First-principles data

Formula & Symmetry & Method & Result \\
\hline
LaRh3 & Pm-3m & r²SCAN & bulk modulus 150 GPa \\
GaGe₃Ni₄ & Cm & r²SCAN & mean energy for a set of vacant lattice sites 0.91 eV \\
Ag₃Pd₂Y₃ & Cmcm & r2SCAN+rVV10 & volumetric mass density 7.82 g/cc; energy relative to competing phases 37 meV atom⁻¹; cohesive energy (E_coh) 4.47 eV per atom; electronic density of states at the Fermi level N(E_F) 0.52 per eV per atom \\
InLa₅Se₄(310) slab & I4/m & r2SCAN+rVV10 & surface energy per unit area 0.73 J/m2 \\